When ScAsTe (Pnma, no. 62) is calculated with r2SCAN, the κ_L along the highest-κ direction at 300 K (r2SCAN, BTE) is 5.76 W m-1 K-1.